When ordered Al2Se2Te0.5S0.5 (Pmm2) (+1.5% (100) biaxial strain) is calculated with GW (G₀W₀@r2SCAN), the calculated smallest direct gap is 3.996 eV.
When CdHg2S2Se (Cmc21) (P = 4.5 GPa) is calculated with DFT-PBEsol, the volume is 24.7 Å³ per atom.
We ran DFT-PBEsol on Mo15Ru (Pm-3m) and found that its density of states within about 0.4 eV of the Fermi level is 0.798 states/eV per atom.
We ran MACE-MPA-0 (machine-learned potential) on Sc5IrIn4 (P4/mmm) and found that its lowest optical phonon at the zone centre (negative if imaginary) is 42.11 cm⁻¹.
We ran r2SCAN+rVV10 on Pt2Ni3Ge4 (P3m1) and found that its density of states within about 0.2 eV of the Fermi level is 0.446 states/eV per atom.
We ran mBEEF on CdOsBr6 (R-3) and found that its reflectance at 589 nm is 17.22 %, its refractive index at 589 nm is 2.319, its extinction coefficient at 589 nm is 0.436, its refractive index at 193 nm is 1.437 and its extinction coefficient at 193 nm is 0.916.
When ZnS (zinc sulfide) (P3m1) (-1.6% (11-20) biaxial strain) is calculated with DFT-HSE06, the calculated smallest direct gap is 3.439 eV and the hole mass (harmonic mean over directions) is 0.434 m_e. Measurements on unstrained ZnS (phase not stated) find a hole mass of 0.58 m_e (300 K, zincblende and wurtzite not distinguished). Measurements on unstrained ZnS (sphalerite, F-43m) find a band gap of 3.54 eV (298 K).
We ran MS-PBEl on SnGe11 (C222) (-1.5% biaxial strain in the (010) plane) and found that its density of states within about 0.4 eV of the Fermi level is 0.030 states/eV per atom.
We ran TASK on CaTiIrAl (F-43m) and found that its calculated band gap is 0.99 eV.
When C20H16Br4FeS8Se8 (P-1) is calculated with r2SCAN+D3(BJ), the volume is 15.7 Å³ per atom.
When AuCu8 (I4/mmm) is calculated with MS-B86bl, the density of states within about 0.2 eV of the Fermi level is 0.293 states/eV per atom.
We ran RS-DDH on Zn2AlPN4 (I-4) and found that its calculated smallest direct gap is 5.255 eV.
When HfPd3Te2Se6 (P1) is calculated with PET-OMAD-S (machine-learned potential), the shear modulus (Hill average) is 17.60 GPa, the Young's modulus (Hill average) is 47.34 GPa, the Poisson's ratio (Hill average) is 0.345, the longitudinal speed of sound in a polycrystal is 3.078 km/s, the transverse speed of sound in a polycrystal is 1.498 km/s and the elastic Debye temperature is 179.8 K.
We ran DFT-PBEsol on Ba4N2S (Fd-3m) and found that its formation energy is -0.93 eV per atom.
We ran PET-OMat-S (machine-learned potential) on Cs2Li2NiPdSe4 (Pmm2) (remark: without LO-TO splitting) and found that its highest zone-center phonon is 384 cm⁻¹.
When H4CuO2F2 (C2/m) is calculated with PBEsol+SOC, the magnetic moment is 0.11 μB per atom.